DFT results

low quartz (SiO2), S substituting for O neighboring F in an interstitial position, charge state -1
functional: r²SCAN
QTAIM charge of a single Si atom 3.2 Å away from the defect centre: 3.23 e
QTAIM charge of a single Si atom 3.5 Å away from the defect centre: 3.09 e
QTAIM charge of a single O atom 3.5 Å away from the defect centre: -1.61 e
QTAIM charge of a single O atom 3.6 Å away from the defect centre: -1.61 e
QTAIM charge of a single O atom 4.1 Å away from the defect centre: -1.61 e
QTAIM charge of a single Si atom 4.2 Å away from the defect centre: 3.23 e

clean (100) surface of silicon with p(2×2) ordering of buckled dimers, surface Si atom (bonded to 3 Si, and to F of the adsorbate; 0.3 Å below the adsorbate-free surface's top heavy atom) beside reacted HF (split into F (on Si) and H (on Si)), 0.85 nm⁻² coverage
functional: r2SCAN on r2SCAN+rVV10 geometries
remark: other products may be lower
net Bader charge of the silicon atom in the ground state: 0.90 e
atoms-in-molecules (AIM) charge on Si with the core vacancy present and its charge counted: -0.24 e

amorphous Si3N4 bearing 4.3 NH2 groups and 4.3 NH groups per square nanometer, surface Si atom (bonded to 4 N; 3.6 Å below the adsorbate-free surface's top heavy atom) beside intact adsorbed RuO4, 0.86 nm⁻² coverage
functional: r2SCAN on r2SCAN+rVV10 geometries
remark: one small patch, and a learned potential made the glass; the surface is metastable, as it has a lower form; a bond of the surface opens
net Bader charge of the silicon atom in the ground state: 3.06 e
atoms-in-molecules (AIM) charge on Si with the core vacancy present and its charge counted: 2.96 e

uncovered (111) face of CoSi2 with a terminal silicon–cobalt–silicon trilayer, surface Si atom (bonded to 3 Co and 3 Si, and to F of the adsorbate; 0.1 Å below the adsorbate-free surface's top heavy atom; one of 2 alike) beside reacted XeF2 (split into Xe (with no bond to the surface) and 2 × F (on Si)), 0.91 nm⁻² coverage
functional: r2SCAN on r2SCAN+rVV10 geometries
remark: other products may be lower
net Bader charge of the silicon atom in the ground state: 1.18 e
atoms-in-molecules (AIM) charge on Si with the core vacancy present and its charge counted: 0.40 e